| Formula | System | Method | Remark | Result |
|---|---|---|---|---|
| amorphous indium-gallium oxide (1:1 In:Ga) | O atom (neighbours In at 2.08 Å (which has 5 O), In at 2.14 Å (6 O), In at 2.18 Å (6 O)), defect-free, melt-quenched sample 1 | LAK ΔSCF on r2SCAN geometries | not checked against measurements; a learned potential made the glass | core-level O 1s binding-energy shift (relative to its element's mean in the defect-free film) -0.89 eV |
| a-HfO2-coated a-InGaZnO4 | O atom (bonded to 1 H at 0.99 Å, 1 Zn at 1.99 Å and 1 Hf at 2.10 Å; bonded to the added H; 0.7 Å into the amorphous InGaZnO4 from the interface) at an O vacancy with added H (charge +3; 0.2 Å into the amorphous InGaZnO4 from the interface) in a stack | PBEsol ΔSCF on HSE06 geometries | atoms' shifts narrowly missed their lab check; one small model of the interface; includes a wider rearrangement of the stack; atoms move off their sites; the passivant doesn't stay bonded at the defect | core-level O 1s binding-energy shift (relative to the mean line inside the amorphous InGaZnO4 without the defect) 0.66 eV; initial-state part of the O 1s shift (relative to the mean line inside the amorphous InGaZnO4 without the defect) -0.01 eV; final-state (screening) part of the O 1s shift (relative to the mean line inside the amorphous InGaZnO4 without the defect) 0.67 eV |
| bare anatase TiO2(101) | O atom (in ClMoO2; bonded to Mo) of the adsorbed product of the step MoO2Cl2 → MoO2Cl* + Cl*, coverage 0.86 per nm² | r2SCAN ΔSCF on r2SCAN+rVV10 geometries | not checked against measurements; the product may have lower forms | core-level O 1s binding-energy shift (relative to O bonded to Mo in gaseous MoO2Cl2) -1.59 eV; initial-state part of the O 1s shift (relative to O bonded to Mo in gaseous MoO2Cl2) -0.06 eV; final-state (screening) part of the O 1s shift (relative to O bonded to Mo in gaseous MoO2Cl2) -1.53 eV |
| NH-terminated TiN(111) (1 ML of NH on the sites of the next N layer) | O atom (in ClMoO2; bonded to Mo; accepting 2 H bonds from N; one of 2 alike) of the adsorbed product of the step N-H* + MoO2Cl2 → N-MoO2Cl* + HCl, 1.08 nm⁻² coverage | PBEsol ΔSCF on r2SCAN+rVV10 geometries | not checked against measurements; an idealized termination; the product may have lower forms | core-level O 1s binding-energy shift (relative to O bonded to Mo in gaseous MoO2Cl2, after adding the adsorbate-free surface's work function) -5.57 eV |
| amorphous InGaZnO4 of low density (4.75 g/cm³) | O atom (neighbours Ga at 1.81 Å (which has 4 O), Ga at 1.86 Å (4 O), In at 2.08 Å (5 O)), defect-free, quenched sample 4 | HSE06 ΔSCF on r2SCAN geometries | not checked against measurements; a learned potential made the glass | core-level O 1s binding-energy shift (relative to its element's mean in the defect-free film) 0.53 eV |
| SiO2/Si(001) (model 2) | O atom (bonded to 2 Si at 1.65 to 1.75 Å with an angle of 142°; 2.5 Å from the defect's centre; 2.1 Å into the Si from the interface) at a regular Si-Si bond with added H (charge -1; 1.6 Å into the Si from the interface) in a stack | PBEsol ΔSCF on HSE06 geometries | atoms' shifts narrowly missed their lab check; one small model of the interface | core-level O 1s binding-energy shift (relative to the same atom without the defect) -1.03 eV; initial-state part of the O 1s shift (relative to the same atom without the defect) -0.94 eV; final-state (screening) part of the O 1s shift (relative to the same atom without the defect) -0.09 eV |
| SiO2(101) (α-cristobalite, single SiOH: 4.9 nm⁻²) | O atom (in Cl2HOZr; bonded to H and Zr; donating an H bond to O) of the adsorbed product of the step O-ZrCl3* + H2O → O-ZrCl2(OH)* + HCl (earlier: ZrCl4 binds at O-H and loses Cl as HCl), 0.61 nm⁻² coverage | r2SCAN ΔSCF on r2SCAN+rVV10 geometries | not checked against measurements; the product may have lower forms | core-level O 1s binding-energy shift (relative to O bonded to 2 H in gaseous H2O) -2.97 eV; initial-state part of the O 1s shift (relative to O bonded to 2 H in gaseous H2O) -0.08 eV; final-state (screening) part of the O 1s shift (relative to O bonded to 2 H in gaseous H2O) -2.89 eV |
| HfO2 (monoclinic, (001) orientation) on SiO2 (amorphous) | O atom (bonded to 1 Si at 1.64 Å and 2 Hf at 2.00 to 2.35 Å; 3.4 Å from the defect's centre; at the interface) at an O vacancy (charge 0; 0.2 Å into the monoclinic HfO2 from the interface) in a stack | PBEsol ΔSCF on HSE06 geometries | atoms' shifts narrowly missed their lab check; one small model of the interface | core-level O 1s binding-energy shift (relative to the mean line inside the monoclinic HfO2 without the defect) 0.38 eV; initial-state part of the O 1s shift (relative to the mean line inside the monoclinic HfO2 without the defect) -0.29 eV; final-state (screening) part of the O 1s shift (relative to the mean line inside the monoclinic HfO2 without the defect) 0.67 eV |
| TiN(001)/m-ZrO2(010)/TiN(001) stack with 5.5 extra O atoms per nm² | O atom (bonded to 4 Zr at 2.20 to 2.23 Å; 4.4 Å into the monoclinic ZrO2(010) from the electrode's outer plane) in a stack | PBEsol ΔSCF on r2SCAN geometries | atoms' shifts narrowly missed their lab check; one small model of the interface; the shift's zero is unsure by a few tenths of an eV | core-level O 1s binding-energy shift (relative to the mean line 3 to 5.5 Å from the metal in the monoclinic ZrO2(010)) 0.08 eV; initial-state part of the O 1s shift (relative to the mean line 3 to 5.5 Å from the metal in the monoclinic ZrO2(010)) 0.08 eV; final-state (screening) part of the O 1s shift (relative to the mean line 3 to 5.5 Å from the metal in the monoclinic ZrO2(010)) 0.00 eV |
| non-crystalline In–Ga–Zn oxide with [In]:[Ga]:[Zn] = 3:1:2 | O atom (neighbours Zn at 1.85 Å (which has 4 O), In at 2.05 Å (4 O), In at 2.14 Å (6 O); 3.28 Å from the defect) at an O vacancy holding one H (charge +1; as H on metal; the missing O was bonded to 2 In and 1 Ga; nearest metals In at 2.0 Å, In at 2.4 Å, Ga at 2.4 Å, Ga at 3.2 Å and Zn at 3.5 Å) | r2SCAN ΔSCF | not checked against measurements; a learned potential made the glass; without the cell's charged background, about 0.2 eV higher per unit of positive charge | core-level O 1s binding-energy shift (relative to its element's mean in the defect-free film) -0.47 eV |
| amorphous In-Ga-Zn oxide (In:Ga:Zn = 3:2:1) | O atom (of a hydroxyl; neighbours Ga at 1.90 Å (which has 4 O), In at 2.21 Å (6 O); H at 0.976 Å; 0.98 Å from the defect) at interstitial H (charge +1; as a hydroxyl; nearest metals Ga at 2.4 Å, Ga at 2.7 Å, In at 2.8 Å, Ga at 3.1 Å and Ga at 3.4 Å) | r2SCAN ΔSCF | a learned potential made the glass; without the cell's charged background, about 0.2 eV higher per unit of positive charge | core-level O 1s binding-energy shift (relative to its element's mean in the defect-free film) 1.68 eV |
| non-crystalline In–Ga–Zn oxide with [In]:[Ga]:[Zn] = 10:1:1 | O atom (neighbours In at 2.13 Å (which has 5 O), In at 2.16 Å (5 O), In at 2.28 Å (6 O), In at 2.42 Å (5 O); 2.72 Å from the defect) at an O vacancy (charge 0; the missing O was bonded to 4 In; nearest metals In at 1.9 Å, In at 2.1 Å, In at 2.3 Å, In at 2.3 Å and In at 3.4 Å) | HSE06 ΔSCF on r2SCAN geometries | not checked against measurements; a learned potential made the glass | core-level O 1s binding-energy shift (relative to its element's mean in the defect-free film) 0.07 eV |
| amorphous Al2O3 on amorphous SiO2 | O atom (bonded to 3 Al at 1.75 to 2.14 Å; 3.6 Å from the defect's centre; 1.2 Å into the amorphous Al2O3 from the interface) at interstitial H (charge -1; 0.5 Å into the amorphous Al2O3 from the interface) in a stack | HSE06 ΔSCF | atoms' shifts narrowly missed their lab check; one small model of the interface; includes a wider rearrangement of the stack | core-level O 1s binding-energy shift (relative to the same atom without the defect) 0.42 eV |
| bare Cu(111) | O atom (bonded to C, and to Cu of the surface) of intact adsorbed HCOOH, coverage 1.14 per nm² | RPBE ΔSCF on r2SCAN+rVV10 geometries | not checked against measurements | core-level O 1s binding-energy shift (relative to O bonded to C in gaseous HCOOH, after adding the adsorbate-free surface's work function) -2.04 eV |
| non-crystalline In–Ga–Zn oxide with [In]:[Ga]:[Zn] = 5:1:6 | O atom (neighbours Zn at 1.98 Å (which has 4 O), In at 2.10 Å (6 O), In at 2.15 Å (6 O), In at 2.28 Å (6 O)), defect-free, melt-quenched sample 3 | LAK ΔSCF on r2SCAN geometries | not checked against measurements; a learned potential made the glass | core-level O 1s binding-energy shift (relative to its element's mean in the defect-free film) -0.22 eV |
| bare Mo(110) | O atom (bonded to H and S) of intact adsorbed MeSO3H, coverage 0.89 per nm² | RPBE ΔSCF on r2SCAN+rVV10 geometries | not checked against measurements; at best metastable, as a reacted form is lower | core-level O 1s binding-energy shift (relative to O bonded to H and S in gaseous MeSO3H, after adding the adsorbate-free surface's work function) -1.96 eV |
| 4H-SiC(1-100)/SiO2 interface structure | O atom (bonded to 1 H at 1.04 Å, 1 C at 1.53 Å and 1 Si at 1.79 Å; bonded to the added H; 0.3 Å into the amorphous SiO2 from the interface) at interstitial H (charge +1; 0.5 Å into the amorphous SiO2 from the interface) in a stack | HSE06 ΔSCF | atoms' shifts narrowly missed their lab check; one small model of the interface | core-level O 1s binding-energy shift (relative to the mean line inside the amorphous SiO2 without the defect) 2.38 eV |
| HfO2 on the In-terminated InAs(001) surface | O atom (bonded to 3 Hf at 2.00 to 2.11 Å; 1.7 Å into the amorphous HfO2 from the interface) in a stack | r2SCAN ΔSCF on HSE06 geometries | atoms' shifts narrowly missed their lab check; one small model of the interface | core-level O 1s binding-energy shift (relative to the mean line inside the amorphous HfO2) -0.39 eV |
| baddeleyite (ZrO2) | aluminum-on-zirconium substitution adjacent to a missing oxygen atom, charge +1, on the O site with 3 Zr at 2.05 to 2.16 Å, atom: O with 1 Al at 1.92 Å and 2 Zr at 2.05 to 2.09 Å, 1.9 Å from the defect | r2SCAN ΔSCF | such values missed their lab check | core-level O 1s binding-energy shift (relative to the same site in the perfect crystal) 0.35 eV; core-level O 1s binding-energy shift (relative to the mean over O's sites in the perfect crystal) 0.12 eV; initial-state part of the O 1s shift (relative to the same site in the perfect crystal) 0.19 eV; final-state (screening) part of the O 1s shift (relative to the same site in the perfect crystal) 0.16 eV |
| amorphous HfO2 with a surface OH density of 6.7 nm⁻² | O atom (bonded to H and C, and to Hf of the surface) of intact adsorbed iPrOH, 0.84 nm⁻² coverage | HSE06 ΔSCF on r2SCAN+rVV10 geometries | not checked against measurements; one small patch, and a learned potential made the glass | core-level O 1s binding-energy shift (relative to O bonded to H and C in gaseous iPrOH) -0.65 eV |
| amorphous SiO2 capacitor with TiN(001) electrodes and 1.7 excess O atoms per nm² | O atom (bonded to 2 Si at 1.62 to 1.71 Å with an angle of 96°; 2.5 Å from the defect's centre; 3.8 Å into the amorphous SiO2 from the electrode's outer plane) at interstitial H (2.0 Å into the amorphous SiO2 from the electrode's outer plane) in a stack | LAK ΔSCF on r2SCAN geometries | atoms' shifts narrowly missed their lab check; one small model of the interface | core-level O 1s binding-energy shift (relative to the same atom without the defect) -1.19 eV |
| non-crystalline In–Ga–Zn oxide with [In]:[Ga]:[Zn] = 4:1:1 | O atom (neighbours In at 2.08 Å (which has 5 O), In at 2.16 Å (6 O), In at 2.17 Å (6 O), In at 2.50 Å (6 O)), defect-free, melt-quenched sample 2 | HSE06 ΔSCF on r2SCAN geometries | not checked against measurements; a learned potential made the glass | core-level O 1s binding-energy shift (relative to its element's mean in the defect-free film) -0.32 eV |
| amorphous Ga-Zn oxide (Ga:Zn = 2:1) | O atom (neighbours Ga at 1.78 Å (which has 4 O), Zn at 1.91 Å (4 O), Zn at 1.93 Å (4 O); 2.27 Å from the defect) at an O vacancy holding one H (charge +1; as H on metal; the missing O was bonded to 2 Ga and 1 Zn; nearest metals Ga at 1.8 Å, Zn at 2.0 Å, Ga at 2.5 Å, Zn at 3.1 Å and Ga at 3.3 Å) | r2SCAN ΔSCF | not checked against measurements; a learned potential made the glass; without the cell's charged background, about 0.2 eV higher per unit of positive charge | core-level O 1s binding-energy shift (relative to its element's mean in the defect-free film) -0.31 eV |
| non-crystalline In–Ga–Zn oxide with [In]:[Ga]:[Zn] = 3:1:1 | O atom (of a hydroxyl; neighbours In at 2.24 Å (which has 5 O), In at 2.33 Å (6 O), In at 2.37 Å (6 O), Zn at 2.49 Å (5 O); H at 0.972 Å; 0.97 Å from the defect) at interstitial H (charge +1; as a hydroxyl; nearest metals Zn at 2.5 Å, In at 2.7 Å, Zn at 2.7 Å, In at 2.8 Å and Zn at 2.8 Å) | r2SCAN ΔSCF | a learned potential made the glass; without the cell's charged background, about 0.2 eV higher per unit of positive charge | core-level O 1s binding-energy shift (relative to its element's mean in the defect-free film) 1.15 eV |
| HfO2/SiO2 gate stack on Si(001) | mean line of the regular O atoms inside the amorphous HfO2 in a stack | PBEsol ΔSCF on HSE06 geometries | one small model of the interface; includes this model's interface dipole | core-level O 1s binding-energy shift (relative to the mean line inside the amorphous SiO2 on the channel's upper face) -1.32 eV |
| NH2/NH-terminated β-Si3N4(0001) with 6.0 NH2 nm⁻² and 6.0 NH nm⁻² | O atom (bonded to N and Si of the surface) of reacted atomic O (turned into H2NO (with NH2 from the slab, on Si)), 0.67 nm⁻² coverage | HSE06 ΔSCF on r2SCAN+rVV10 geometries | not checked against measurements; other products may be lower | core-level O 1s binding-energy shift (relative to O bonded to 2 H in gaseous H2O) -3.53 eV |
| a-HfO2-coated a-Al2O3 | O atom (bonded to 1 H at 0.96 Å and 2 Al at 1.89 to 1.99 Å; bonded to the added H; 2.6 Å into the amorphous Al2O3 from the interface) at interstitial H (charge +1; 1.9 Å into the amorphous Al2O3 from the interface) in a stack | PBEsol ΔSCF on HSE06 geometries | atoms' shifts narrowly missed their lab check; one small model of the interface | core-level O 1s binding-energy shift (relative to the same atom without the defect) 2.52 eV; initial-state part of the O 1s shift (relative to the same atom without the defect) 2.16 eV; final-state (screening) part of the O 1s shift (relative to the same atom without the defect) 0.36 eV |
| non-crystalline In–Ga–Zn oxide with [In]:[Ga]:[Zn] = 4:2:3 | random atom, defects: none | HSE06 ΔSCF on r2SCAN geometries | not checked against measurements; a learned potential made the glass | core-level O 1s binding-energy shift (relative to its element's mean in the defect-free film, mean over 48 sites) -0.06 eV; core-level O 1s binding-energy shift (relative to its element's mean in the defect-free film, lowest of 48 sites) -0.75 eV; core-level O 1s binding-energy shift (relative to its element's mean in the defect-free film, highest of 48 sites) 0.69 eV; scatter (1σ) of the core-level O 1s binding-energy shift (over 48 sites) 0.36 eV; core-level O 1s binding-energy shift (relative to its element's mean in the defect-free film, mean over the 4 sites where it's bonded to 2 In and 1 Ga) 0.02 eV; core-level O 1s binding-energy shift (relative to its element's mean in the defect-free film, mean over the 3 sites where it's bonded to 2 In, 1 Ga and 1 Zn) -0.24 eV |
| amorphous HfO2 between TiN(001) electrodes | O atom (bonded to 4 Hf at 2.04 to 2.83 Å; 2.6 Å from the defect's centre; 4.5 Å into the amorphous HfO2 from the electrode's outer plane) at an O vacancy (4.3 Å into the amorphous HfO2 from the electrode's outer plane) in a stack | PBEsol ΔSCF on r2SCAN geometries | atoms' shifts narrowly missed their lab check; one small model of the interface; the stack has a lower, rebuilt form | core-level O 1s binding-energy shift (relative to the same atom without the defect) 0.09 eV; initial-state part of the O 1s shift (relative to the same atom without the defect) 0.22 eV; final-state (screening) part of the O 1s shift (relative to the same atom without the defect) -0.13 eV |
| amorphous In-Zn oxide (In:Zn = 1:5) | O atom (neighbours Zn at 1.84 Å (which has 4 O), Zn at 1.96 Å (4 O), Zn at 2.00 Å (5 O), In at 2.54 Å (5 O)), defect-free, quenched sample 2 | LAK ΔSCF on r2SCAN geometries | not checked against measurements; a learned potential made the glass | core-level O 1s binding-energy shift (relative to its element's mean in the defect-free film) -0.27 eV |
| amorphous Al2O3 capacitor with TiN(001) electrodes and 5.2 excess O atoms per nm² | O atom (bonded to 2 Al at 1.82 to 2.02 Å and 1 Ti at 1.86 Å; bonded to the added Al; 2.0 Å into the amorphous Al2O3 from the electrode's outer plane) at Al on Ti's site (2.0 Å into the amorphous Al2O3 from the electrode's outer plane) in a stack | r2SCAN ΔSCF | atoms' shifts narrowly missed their lab check; one small model of the interface; the stack has a lower, rebuilt form; includes a wider rearrangement of the stack; atoms move off their sites; the shift's zero is unsure by a few tenths of an eV | core-level O 1s binding-energy shift (relative to the mean line 3 to 5.5 Å from the metal in the amorphous Al2O3 without the defect) -0.43 eV |
| amorphous In-Ga-Zn oxide (In:Ga:Zn = 2:1:1) | O atom (neighbours In at 2.09 Å (which has 5 O), In at 2.11 Å (5 O), In at 2.19 Å (6 O); H at 2.28 Å; 2.28 Å from the defect) at an O vacancy holding two H (charge 0; as two H on metals; the missing O was bonded to 1 In, 1 Ga and 1 Zn; nearest metals Zn at 1.5 Å, Ga at 2.0 Å, In at 2.2 Å, Ga at 2.8 Å and Zn at 3.7 Å) | HSE06 ΔSCF on r2SCAN geometries | not checked against measurements; a learned potential made the glass | core-level O 1s binding-energy shift (relative to its element's mean in the defect-free film) -0.50 eV |